First-principles data

When Ga2Al2N3As (P3m1) (at 10 GPa) is calculated with HSE, the lowest zone-center optical phonon frequency (negative if imaginary) is 35.17 1/cm.

When SrNi3 (R-3m) is calculated with OFR2, the DOS within ~0.2 eV of E_F is 0.960 states/eV per atom and the Fermi-surface average of v_F is 2.812 10⁵ m/s.

We ran PBEsol+SOC on CrMo2Pd6Zn3 (Cmmm) (remark: not the ground state) and found that its magnetic moment per atom is 0.28 μB per atom.

We ran HSE on W3Ir (Pm-3n) (fixed Cr3Ir cell) and found that its theoretical E_gap is 0.00 eV. When unstrained W3Ir (phase not stated) is measured, the band gap is 0 eV (a metal, no gap).